{"formula": "AuAgIn4", "sg": "P4/mmm", "xc": "r2SCAN", "V/N [A^3/atom]": 23.8}
{"formula": "BaAg2SiTe2SSe", "sg": "Cm", "xc": "PBEsol", "V/N [A^3/atom]": 27.1}